Computed values

| Compound | Space group | Case | Theory | Result |
|---|---|---|---|---|
| trigonal NiInC | P-3m1, trigonal | - | r2SCAN meta-GGA | volumetric mass density 6.98 g/cc; decomposition energy (negative if stable) 74 meV per atom; cohesive energy E_c 4.96 eV/atom; D(E_F) 0.25 per eV per atom |
| monoclinic Ge₂Se₃ | C2/m, monoclinic | spin-restricted | r²SCAN+rVV10 | volumetric mass density 4.55 g/cc; cohesive energy E_c 3.51 eV/atom |
| triclinic Ca₃IrO₅ | P-1, triclinic | - | r2SCAN meta-GGA | volumetric mass density 5.54 g/cc; decomposition energy (negative if stable) 65 meV per atom; cohesive energy E_c 5.49 eV/atom |
| D03 Ta3W | Fm-3m | - | r2SCAN meta-GGA | volumetric mass density 17.36 g/cc; decomposition energy (negative if stable) 24 meV per atom; cohesive energy E_c 8.00 eV/atom; D(E_F) 0.98 per eV per atom |
| orthorhombic MoGaAs | Fdd2, orthorhombic | - | r2SCAN meta-GGA | volumetric mass density 8.53 g/cc; decomposition energy (negative if stable) 257 meV per atom; cohesive energy E_c 3.87 eV/atom; D(E_F) 0.11 per eV per atom |
| monoclinic SnTeSe | P2₁/m, monoclinic | - | rev-vdW-DF2 | volumetric mass density 5.97 g/cc; decomposition energy (negative if stable) 87 meV per atom; D(E_F) 0.10 per eV per atom |
| rhombohedral Mn₂GeTaSe₆ | R-3m, rhombohedral | - | r²SCAN+rVV10 | volumetric mass density 6.35 g/cc; decomposition energy (negative if stable) 159 meV per atom; cohesive energy E_c 4.14 eV/atom; D(E_F) 0.40 per eV per atom |
| triclinic LaCuZrN₂ | P-1, triclinic | - | r2SCAN meta-GGA | volumetric mass density 7.04 g/cc; decomposition energy (negative if stable) 66 meV per atom; cohesive energy E_c 5.96 eV/atom; D(E_F) 0.23 per eV per atom |
| KFeO2 | Pnnm | - | r²SCAN+U | volumetric mass density 2.41 g/cc |
| Be5C2H2 | P63mc | - | r2SCAN meta-GGA | volumetric mass density 1.71 g/cc; cohesive energy E_c 4.20 eV/atom; D(E_F) 0.177 per eV per atom |
| hexagonal Be₃Al₂C₃ | P6₃/mmc, hexagonal | - | r²SCAN+rVV10 | volumetric mass density 2.75 g/cc; decomposition energy (negative if stable) 88 meV per atom; cohesive energy E_c 5.46 eV/atom |
| orthorhombic Zn₂ZrS₄ | Pnnm, orthorhombic | - | r²SCAN+rVV10 | volumetric mass density 4.04 g/cc; decomposition energy (negative if stable) 23 meV per atom; cohesive energy E_c 4.40 eV/atom |